Simulation summary

r²SCAN+rVV10 gives Tl4SeI2 [Pbam, no. 55] a formation energy from the elements of -0.6 eV atom⁻¹.
r2SCAN predicts that Ta3MnB3 [Cmcm] has a formation energy from the elements of -0.7 eV atom⁻¹.
r²SCAN+U gives Ba2CeMnO5 [Pnma, no. 62] a formation energy from the elements of -3.0 eV atom⁻¹.
r²SCAN+rVV10 predicts that 1T-chromium ditelluride has a formation energy from the elements of -0.4 eV atom⁻¹.
r2SCAN gives Zr3N [R-3c] a formation energy from the elements of -1.0 eV atom⁻¹.
r2SCAN predicts that SrMg5Sn2 [Immm, no. 71] has a formation energy from the elements of -0.3 eV atom⁻¹.
r²SCAN+U predicts that cubic zirconium pyrovanadate [Pa-3, no. 205] has a formation energy from the elements of -2.8 eV atom⁻¹.
r2SCAN gives CaRh4Si3 [P4/mmm, no. 123] a formation energy from the elements of -0.9 eV atom⁻¹.
r²SCANh predicts that wurtsalt ZnZrN2 has a formation energy from the elements of -1.1 eV atom⁻¹.
r²SCAN+rVV10 predicts that Sc2GeN [P63/mmc] has a formation energy from the elements of -1.5 eV atom⁻¹.
r²SCAN+rVV10 gives Ba2SiSe3S [P2_1, no. 4] a formation energy from the elements of -1.8 eV atom⁻¹.
r2SCAN gives Ruddlesden-Popper distrontium titanate [I4/mmm, no. 139] a formation energy from the elements of -3.4 eV atom⁻¹. Experiment gives it a formation enthalpy of -2287.4 kJ/mol (298 K).